Computed values

DFT (PBEsol) gives a (110)-oriented surface of NaCl-type CsF (4.3 Å film) an average nearest-neighbor distance ⟨dNN⟩ of 2.720 Å, a slab thickness between the outermost nuclei of 2.085 Å and a min. internuclear distance of 2.720 Å.
DFT (PBE) predicts that a (110)-oriented surface of rocksalt ZrN (4.9 Å film) has an average nearest-neighbor distance ⟨dNN⟩ of 2.229 Å, a slab thickness between the outermost nuclei of 3.102 Å and a min. internuclear distance of 2.211 Å.
DFT-LDA predicts that a (100)-oriented surface of monoclinic CoGe (C2/m) (5.6 Å film) has an average nearest-neighbor distance ⟨dNN⟩ of 2.311 Å, a slab thickness between the outermost nuclei of 4.298 Å and a min. internuclear distance of 2.253 Å.
DFT (PBE) predicts that a (001)-oriented surface of marcasite-type CuSe2 (9.5 Å film) has an average nearest-neighbor distance ⟨dNN⟩ of 2.410 Å, a slab thickness between the outermost nuclei of 7.688 Å and a min. internuclear distance of 2.371 Å.
r2SCAN meta-GGA gives a (001)-oriented surface of HfTa2Ge6 (C222) (6.8 Å film) an average nearest-neighbor distance ⟨dNN⟩ of 2.652 Å, a slab thickness between the outermost nuclei of 4.972 Å and a min. internuclear distance of 2.567 Å.
DFT (PBEsol) gives the (010) surface of Pt2GeSi (Pmc21) (18.1 Å film) an average nearest-neighbor distance ⟨dNN⟩ of 2.422 Å, a slab thickness between the outermost nuclei of 16.64 Å and a min. internuclear distance of 2.338 Å.
DFT (PBEsol) gives a sheet of SnGeSb4Te6Se2 an average nearest-neighbor distance ⟨dNN⟩ of 2.889 Å, a thickness d from the bottommost to the topmost atom of 10.97 Å, a lattice constant a of 4.188 Å, a unit-cell edge length b of 7.274 Å, a mean Te–neighbor distance (3 nearest neighbors) of 3.006 Å and a mean Se–neighbor distance (3 nearest neighbors) of 2.790 Å.
DFT (PBE) predicts that the (10-10) surface of Na3Cl2I (P-3m1) (11.0 Å film) has an average nearest-neighbor distance ⟨dNN⟩ of 2.741 Å, a slab thickness between the outermost nuclei of 9.148 Å and a min. internuclear distance of 2.618 Å.
DFT (PBEsol) predicts that a (100) film of InBi (about 12 Å thick, with P for the outermost Bi) has an average nearest-neighbor distance ⟨dNN⟩ of 2.809 Å, a thickness d from the bottommost to the topmost atom of 9.213 Å and a distance from a substituent to the closest unsubstituted atom of the slab of 2.608 Å.
DFT (PBEsol) gives a (001)-oriented surface of orthorhombic PtSi (14.8 Å film) an average nearest-neighbor distance ⟨dNN⟩ of 2.407 Å, a slab thickness between the outermost nuclei of 13.80 Å and a min. internuclear distance of 2.363 Å.
r2SCAN meta-GGA gives a sheet of W3Se5S an average nearest-neighbor distance ⟨dNN⟩ of 2.479 Å, a thickness d from the bottommost to the topmost atom of 3.376 Å, a lattice constant a of 5.703 Å, a mean S–neighbor distance (3 nearest neighbors) of 2.407 Å and a mean Se–neighbor distance (3 nearest neighbors) of 2.537 Å.
DFT (PBE) gives a (100)-oriented surface of ordered Mg0.6Zn0.4O (C2/m) (17.5 Å film) an average nearest-neighbor distance ⟨dNN⟩ of 2.057 Å, a slab thickness between the outermost nuclei of 16.57 Å and a min. internuclear distance of 1.877 Å.